Simulation summary

MgCdTe2 in I-42d
functional: DFT-HSE06
calculated band gap: 2.39 eV

trigonal LiTa2CN2 in #164
functional: DFT-PBE
calculated band gap: 0.00 eV